PBEsol run on SnPbSi2O8 [#6] finished: volume = 10.4 Å³ per atom
PBE+D3(BJ) run on BiSbTe3 [#160] finished: volume = 32.5 Å³ per atom
rigid-ion Morse (force field) run on Mg4Zn3O7 [R3m], +1% biaxial strain in the (0001) plane finished: volume = 9.4 Å³ per atom
PET-OMat-S (machine-learned potential) run on KNaFeF4 [#107], at p = 6 GPa finished: volume = 14.0 Å³ per atom